Calculated properties

A15 Mo3Os, Ru-for-Os substitution, site fraction 1/8
functional: GGA-PBEsol
cell parameter a: 4.941 Å
mean distance between the dopant and its 12 nearest neighbours: 2.762 Å
atomic volume change ΔΩ/Ω_0: -0.094 %

K2Pb7 (P-3m1)
functional: GGA-PBE
cell parameter a: 6.949 Å
cell length c: 7.849 Å
crystal density: 7.732 g/cc
mean nearest-neighbour distance: 3.426 Å
mean K–neighbor distance (18 nearest neighbors): 4.178 Å

rock-salt NbC (Fm-3m)
functional: GGA-PBEsol
cell parameter a: 4.450 Å
expt.: a = 4.461 Å (γ, fcc (rock-salt))

MgAl3B8 (P6/mmm)
functional: GGA-PBE
cell parameter a: 3.025 Å
cell length c: 13.31 Å

Nb2Si3C5 (R3m), Ta-for-Nb substitution (site 2 of 2), dopant: Ta, 16.7%
functional: GGA-PBEsol
cell parameter a: 3.174 Å
cell length c: 40.63 Å
mean distance between the dopant and its 4 nearest neighbours: 2.051 Å
atomic volume change ΔΩ/Ω_0: 0.046 %

Si2CGe (R3m)
functional: GGA-PBEsol
remark: doubtful
cell parameter a: 3.341 Å
cell length c: 18.17 Å

wurtzite BP (P63mc)
functional: DFT-LDA
cell parameter a: 3.159 Å
cell length c: 5.242 Å
crystal density: 3.063 g/cc
mean nearest-neighbour distance: 1.940 Å
separation of the closest pair of atoms: 1.940 Å
expt.: BP (zincblende, F-43m): density = 2.9693 g/cm³

ordered PtGe0.5Si0.5 (Pmc2_1)
functional: DFT-LDA
cell parameter a: 3.638 Å
cell length b: 5.969 Å
cell length c: 5.626 Å